Calculated properties

Crystal; Case; Functional; Remark; Result
the reaction CoI* → Co* + I* on Al/Co-terminated CoAl(110); -; harmonic transition-state theory on r2SCAN+rVV10//rev-vdW-DF2; "the same calculation in rev-vdW-DF2 missed its lab check on barriers; the energy of spin polarization is rev-vdW-DF2's; the program warned about an electronic state; may be too high, as its change with spin is borrowed; no saddle, as the path falls straight to the products; the slab's lower magnetic state isn't used"; "log10 of the forward rate constant in s⁻¹ at 200 °C 10.8; log10 of the forward rate constant in s⁻¹ at 300 °C 11.0; log10 of the forward rate constant in s⁻¹ at 400 °C 11.2; log10 kb (s⁻¹ per site, unit coverages) at 300 °C 9.2"
the reaction Rh(CH2CHCH2)(CO)2* → Rh(CH2CHCH)(CO)2* + H* on Al/Rh-terminated RhAl(110); -; harmonic transition-state theory on RPBE//rev-vdW-DF2; -; "log10 of the forward rate constant in s⁻¹ at 200 °C 0.4; log10 of the forward rate constant in s⁻¹ at 300 °C 2.7; log10 of the forward rate constant in s⁻¹ at 400 °C 4.2; log10 kb (s⁻¹ per site, unit coverages) at 300 °C 3.7; log10 of the fraction of gas-phase collisions with the surface that lead to reaction at 300 °C -3.6"
conversion of adsorbed IrF₂ and adsorbed hydrogen into adsorbed IrF and adsorbed HF on Ir(111); -; harmonic transition-state theory on r2SCAN+rVV10//rev-vdW-DF2; the same calculation in rev-vdW-DF2 missed its lab check on barriers; "200 °C forward rate constant per site at unit coverages, log10(k/s⁻¹) 8.6; 300 °C forward rate constant per site at unit coverages, log10(k/s⁻¹) 9.3; 400 °C forward rate constant per site at unit coverages, log10(k/s⁻¹) 9.7; log10 kb (s⁻¹ per site, unit coverages) at 300 °C 7.0"
dissociation of adsorbed RuO(C₆H₆) into adsorbed Ru(C₆H₆) and O on Ru(0001); -; harmonic transition-state theory on rev-vdW-DF2; this method missed its lab check on barriers; "log10 of the forward rate constant in s⁻¹ at 200 °C 9.7; log10 of the forward rate constant in s⁻¹ at 300 °C 10.4; log10 of the forward rate constant in s⁻¹ at 400 °C 10.9; log10 kb (s⁻¹ per site, unit coverages) at 300 °C 5.5"
*CH₃C → *CH₂C + *H on the N/Ti-terminated TiN(100) facet; -; harmonic transition-state theory on RPBE//rev-vdW-DF2; the saddle has no imaginary mode on a rigid slab; "log10 of the forward rate constant in s⁻¹ at 200 °C 1.9; log10 of the forward rate constant in s⁻¹ at 300 °C 3.6; log10 of the forward rate constant in s⁻¹ at 400 °C 4.9; log10 kb (s⁻¹ per site, unit coverages) at 300 °C 8.4"
surface reaction SiICH₂CHCH₂_ads → CH₂CHCH₂_ads + SiI_ads on CoSi₂(111), Si termination; -; harmonic transition-state theory on r2SCAN+rVV10//rev-vdW-DF2; the same calculation in rev-vdW-DF2 missed its lab check on barriers; "log10 of the forward rate constant in s⁻¹ at 200 °C -0.6; log10 of the forward rate constant in s⁻¹ at 300 °C 1.9; log10 of the forward rate constant in s⁻¹ at 400 °C 3.6; log10 kb (s⁻¹ per site, unit coverages) at 300 °C -0.2"
CH₂CC* dissociation into CH₂C* and C* on the Ru/Si-terminated (110) surface of CsCl-type RuSi; -; harmonic transition-state theory on RPBE//rev-vdW-DF2; -; "log10 of the forward rate constant in s⁻¹ at 200 °C -7.1; log10 of the forward rate constant in s⁻¹ at 300 °C -3.7; log10 of the forward rate constant in s⁻¹ at 400 °C -1.3; log10 kb (s⁻¹ per site, unit coverages) at 300 °C 1.6"
the reaction Rh(CH2CHCH2)(CO)* → Rh(CO)* + CH2CHCH2* on Rh(111); -; harmonic transition-state theory on rev-vdW-DF2; "this method missed its lab check on barriers; DFT didn't follow the whole path"; "log10 of the forward rate constant in s⁻¹ at 200 °C 10.9; log10 of the forward rate constant in s⁻¹ at 300 °C 11.1; log10 of the forward rate constant in s⁻¹ at 400 °C 11.3; log10 kb (s⁻¹ per site, unit coverages) at 300 °C 11.9"
reaction Hf(N(CH3)2)(NH3)* → Hf(N(CH3)2)(NH2)* + H* on Hf/N-terminated HfN(100); -; harmonic transition-state theory on optB88-vdW//rev-vdW-DF2; "the same calculation in rev-vdW-DF2 missed its lab check on barriers; the program warned about an electronic state; the barrier may be too low, as DFT didn't follow the whole path"; "log10 of the forward rate constant in s⁻¹ at 200 °C 11.2; log10 of the forward rate constant in s⁻¹ at 300 °C 11.4; log10 of the forward rate constant in s⁻¹ at 400 °C 11.5; log10 kb (s⁻¹ per site, unit coverages) at 300 °C -5.0"
the reaction Al(CH3)3F* → Al(CH3)3* + F* on Al-terminated RuAl(100); -; harmonic transition-state theory on rev-vdW-DF2; this method missed its lab check on barriers; "log10 of the forward rate constant in s⁻¹ at 200 °C 8.5; log10 of the forward rate constant in s⁻¹ at 300 °C 9.4; log10 of the forward rate constant in s⁻¹ at 400 °C 9.9; log10 kb (s⁻¹ per site, unit coverages) at 300 °C 10.1"
reaction AlH(iPr-amd)* → Al(iPr-amd)* + H* on Co(0001); iPr-amd: N,N'-diisopropylacetamidinate; harmonic transition-state theory on r2SCAN+rVV10//rev-vdW-DF2; the same calculation in rev-vdW-DF2 missed its lab check on barriers; "log10 of the forward rate constant in s⁻¹ at 200 °C 10.9; log10 of the forward rate constant in s⁻¹ at 300 °C 11.3; log10 of the forward rate constant in s⁻¹ at 400 °C 11.5; log10 kb (s⁻¹ per site, unit coverages) at 300 °C -2.7"
dissociation of adsorbed CHCO into adsorbed CHC and O on Pt(111); -; harmonic transition-state theory on RPBE//rev-vdW-DF2; -; "log10 of the forward rate constant in s⁻¹ at 200 °C -20.9; log10 of the forward rate constant in s⁻¹ at 300 °C -15.0; log10 of the forward rate constant in s⁻¹ at 400 °C -10.9; log10 kb (s⁻¹ per site, unit coverages) at 300 °C 2.4"
fragmentation Ta(CH₃)₂(NH₂)Cl₂(a) → Ta(CH₃)(NH₂)Cl₂(a) + CH₃(a) on (10-11)-oriented ε-TaN with nitrogen termination; -; harmonic transition-state theory on optB88-vdW//rev-vdW-DF2; the same calculation in rev-vdW-DF2 missed its lab check on barriers; "log10 of the forward rate constant in s⁻¹ at 200 °C 9.8; log10 of the forward rate constant in s⁻¹ at 300 °C 10.4; log10 of the forward rate constant in s⁻¹ at 400 °C 10.8; log10 kb (s⁻¹ per site, unit coverages) at 300 °C 0.6"
conversion of adsorbed HCOOH and adsorbed bromine into adsorbed HCOO and adsorbed HBr on Mo(110); -; harmonic transition-state theory on r2SCAN+rVV10//rev-vdW-DF2; the same calculation in rev-vdW-DF2 missed its lab check on barriers; "200 °C forward rate constant per site at unit coverages, log10(k/s⁻¹) -2.4; 300 °C forward rate constant per site at unit coverages, log10(k/s⁻¹) 0.3; 400 °C forward rate constant per site at unit coverages, log10(k/s⁻¹) 2.2; log10 kb (s⁻¹ per site, unit coverages) at 300 °C 12.1"
reaction cyclo[CH(SiH2)CHCHCHCH]* → cyclo[CH(SiH)CHCHCHCH]* + H* on Si-terminated hexagonal MoSi2(10-11); -; harmonic transition-state theory on optB88-vdW//rev-vdW-DF2; the same calculation in rev-vdW-DF2 missed its lab check on barriers; "log10 of the forward rate constant in s⁻¹ at 200 °C 12.9; log10 of the forward rate constant in s⁻¹ at 300 °C 13.0; log10 of the forward rate constant in s⁻¹ at 400 °C 13.1; log10 kb (s⁻¹ per site, unit coverages) at 300 °C 7.8"
reaction Ir(Me-amd)* + H* → Ir* + HMe-amd* on Si-terminated IrSi(011) (axes b < a < c); HMe-amd: N,N'-dimethylacetamidine, Me-amd: N,N'-dimethylacetamidinate; harmonic transition-state theory on rev-vdW-DF2; "this method missed its lab check on barriers; the saddle is only one stage's, and another may be higher; a lower minimum lies just before the saddle; DFT didn't follow the whole path"; "200 °C forward rate constant per site at unit coverages, log10(k/s⁻¹) 1.9; 300 °C forward rate constant per site at unit coverages, log10(k/s⁻¹) 3.8; 400 °C forward rate constant per site at unit coverages, log10(k/s⁻¹) 5.2"
the reaction Mo((CH3)3CN)2(NH3)* → Mo((CH3)3CN)(NH3)* + (CH3)3CN* on Mo/N-terminated β-Mo2N(001); -; harmonic transition-state theory on r2SCAN+rVV10//rev-vdW-DF2; "the same calculation in rev-vdW-DF2 missed its lab check on barriers; the program warned about an electronic state"; "log10 of the forward rate constant in s⁻¹ at 200 °C -2.7; log10 of the forward rate constant in s⁻¹ at 300 °C -0.1; log10 of the forward rate constant in s⁻¹ at 400 °C 1.8; log10 kb (s⁻¹ per site, unit coverages) at 300 °C 5.2"
reaction Ni(tmeda)Cl2* → Ni(CH3N(CH3)CH2CHN(CH3)CH3)Cl2* + H* on Si-terminated NiSi2(111); tmeda: tetramethylethylenediamine; harmonic transition-state theory on r2SCAN+rVV10//rev-vdW-DF2; "the same calculation in rev-vdW-DF2 missed its lab check on barriers; may be bound too weakly, as this method favours another spin; a much lower path may exist; it probably has a faster way to split"; "log10 of the forward rate constant in s⁻¹ at 200 °C -16.8; log10 of the forward rate constant in s⁻¹ at 300 °C -11.5; log10 of the forward rate constant in s⁻¹ at 400 °C -7.7; log10 kb (s⁻¹ per site, unit coverages) at 300 °C -6.9; log10 of the fraction of gas-phase collisions with the surface that lead to reaction at 300 °C -16.8"
dissociation of adsorbed Al(CH₃CH(CH₃)O)Cl into adsorbed Al(CH₃CH(CH₃)O) and adsorbed Cl on the Al-terminated Al₃Ti(110) surface; -; harmonic transition-state theory on RPBE//rev-vdW-DF2; -; "log10 of the forward rate constant in s⁻¹ at 200 °C 2.7; log10 of the forward rate constant in s⁻¹ at 300 °C 4.4; log10 of the forward rate constant in s⁻¹ at 400 °C 5.6; log10 kb (s⁻¹ per site, unit coverages) at 300 °C 9.7"
surface decomposition of SiCH₃* to CH₃* + Si* on the Al termination of θ-CuAl₂(001); -; harmonic transition-state theory on r2SCAN+rVV10//rev-vdW-DF2; the same calculation in rev-vdW-DF2 missed its lab check on barriers; "log10 of the forward rate constant in s⁻¹ at 200 °C 4.1; log10 of the forward rate constant in s⁻¹ at 300 °C 5.6; log10 of the forward rate constant in s⁻¹ at 400 °C 6.7; log10 kb (s⁻¹ per site, unit coverages) at 300 °C 3.7"
CH₃O(a) → CH₃(a) + O(a) on the Si-terminated (112) face of the tetragonal polymorph of WSi₂; -; harmonic transition-state theory on rev-vdW-DF2; "this method missed its lab check on barriers; the surface itself rearranges"; "log10 of the forward rate constant in s⁻¹ at 200 °C -6.5; log10 of the forward rate constant in s⁻¹ at 300 °C -3.0; log10 of the forward rate constant in s⁻¹ at 400 °C -0.4; log10 kb (s⁻¹ per site, unit coverages) at 300 °C -11.8"
the reaction Si2H6* + Cl* → SiH3SiH2* + HCl* on Si-terminated C54-TiSi2(111); -; harmonic transition-state theory on rev-vdW-DF2; "this method missed its lab check on barriers; only an estimate, as no saddle converged"; "200 °C forward rate constant per site at unit coverages, log10(k/s⁻¹) 2.3; 300 °C forward rate constant per site at unit coverages, log10(k/s⁻¹) 4.1; 400 °C forward rate constant per site at unit coverages, log10(k/s⁻¹) 5.4; log10 kb (s⁻¹ per site, unit coverages) at 300 °C 9.4"
reaction Al(C₂H₅)* + H* → Al* + C₂H₆* on Al/Sc-terminated Al₃Sc(111); -; harmonic transition-state theory on rev-vdW-DF2; this method missed its lab check on barriers; "200 °C forward rate constant per site at unit coverages, log10(k/s⁻¹) -7.0; 300 °C forward rate constant per site at unit coverages, log10(k/s⁻¹) -3.5; 400 °C forward rate constant per site at unit coverages, log10(k/s⁻¹) -1.0; log10 kb (s⁻¹ per site, unit coverages) at 300 °C -2.4"
SiCl₂OC(CH₃)(CHC(CH₃)(O))* → acac* + SiCl₂* on Co/Si-terminated CoSi(100); acac: acetylacetonate; harmonic transition-state theory on r2SCAN+rVV10//rev-vdW-DF2; "the same calculation in rev-vdW-DF2 missed its lab check on barriers; the slab's lower magnetic state isn't used"; "log10 of the forward rate constant in s⁻¹ at 200 °C 5.7; log10 of the forward rate constant in s⁻¹ at 300 °C 7.0; log10 of the forward rate constant in s⁻¹ at 400 °C 7.9; log10 kb (s⁻¹ per site, unit coverages) at 300 °C 11.2"